First-principles data

According to r2SCAN-D4/SMD//B3LYP-D4 with no outer waters, the aqueous equilibrium [NbO(C2H4NO2)(OH)2(H2O)] + C2H5NO2 ⇌ [NbO(C2H4NO2)(C2H5NO2)(OH)2] + H2O (ligand, in any protonation state: glycinate) (remark: not checked against measurements, and ωB97M-V/SMD's mean absolute error on binding constants is 9.3 log units) has a log Keq at 25 °C of 1.4.
At the ωB97M-V/SMD//B3LYP-D4 with no outer waters level, the complexation of aqueous [Pt(OH)4(H2O)2] by NH3 to form [Pt(NH3)(OH)4(H2O)] with loss of H2O (remark: not checked against measurements, and ωB97M-V/SMD's mean absolute error on binding constants is 9.3 log units) shows a log Keq at 25 °C of 12.9 and a standard molar Gibbs energy of reaction at 25 °C of -73.8 kJ/mol.